Simulation summary

Formula & Symmetry & Case & experiment & Functional & Remark & Computed energy gap [eV] \\
\hline
LiAuCl2 & I-42d & on the lattice of LiAgCl2 & - & PBEsol+D3(BJ) & - & 0.97 \\
AlIn$_{3}$AsSb$_{3}$ & No. 156 & on the lattice of Ga3AlAsSb3 & - & HSE06 & - & 0.37 \\
HfLu$_{2}$MgO$_{6}$ & No. 148 & - & - & HSE06 & - & 6.02 \\
AlScCu$_{2}$Se$_{4}$ & No. 121 & +1.5% biaxial strain in the (001) plane, other dimensions held & - & HSE06 & - & 2.28 \\
Lu$_{2}$Li$_{2}$STe$_{3}$ & No. 5 & - & - & HSE06 & - & 2.84 \\
CaF2 & Fm-3m & +1.12% shear strain between [110] and [001] & unstrained CaF2 (Fm-3m): band gap = 12.0 eV (298 K) & DD-r²SCANH & - & 12.77 \\
Ni2B & I4/mcm & at 8 GPa & Ni2B (I4/mcm) at ambient pressure: band gap = 0 eV (metallic, no gap) & HSE12s & - & 0.00 \\
WSCl$_{4}$ (tungsten thiotetrachloride) & No. 2 & at 0.5 GPa & - & HSE06+D3(BJ) & - & 2.73 \\
InAl$_{2}$Ca$_{2}$ & No. 71 & - & - & HSEsol & - & 0.00 \\
LaAlO$_{3}$ (lanthanum aluminate) & No. 74 & on the lattice of YAlO3 & unstrained LaAlO3 (perovskite): band gap = 5.6 eV (d-state bandgap) & PBEsol & - & 3.70 \\
PtCo & No. 51 & - & PtCo (phase not stated): band gap = 0 eV (metallic, no gap) & rev-vdW-DF2 & not the ground state & 0.00 \\
TiHfSe$_{3}$S & No. 5 & - & - & HSE06 & - & 0.69 \\
V6Mo3MnCr2 & Cmmm & - & - & HSE12s+SOC & - & 0.00 \\
ZnLiPSe$_{4}$ & No. 82 & on the lattice of LiZnPS4 & - & HSE06 & - & 2.32 \\
Pt$_{2}$Hf$_{3}$SSe$_{9}$ & No. 156 & +1% uniaxial strain along [1-100] & - & RS-DDH+SOC & - & 0.55 \\
RhRb$_{3}$F$_{6}$ & No. 148 & - & - & HSE06 & - & 4.74 \\
V$_{3}$NbY$_{4}$Si$_{4}$ & No. 121 & - & - & PBEsol+SOC & - & 0.00 \\
YbAgRuSi2 & F222 & - & - & PBEsol & - & 0.00 \\
MgRbSbI$_{6}$ & No. 149 & - & - & optB86b-vdW & - & 2.51 \\
Li$_{3}$PTeSe$_{3}$ & No. 8 & -0.75% biaxial strain in the (100) plane & - & rev-vdW-DF2 & - & 1.54 \\
RhAcH$_{6}$ & No. 166 & -3% biaxial strain in the (0001) plane, other dimensions held & - & PBEsol & - & 1.94 \\
Ag$_{5}$Pt & No. 65 & - & - & HSEsol & - & 0.00 \\
Ba2GeSe4 & P21/m & - & - & DD-r²SCANH & - & 2.99 \\
Sn$_{2}$Ge$_{5}$Si & No. 160 & - & - & HSE06 & - & 0.00 \\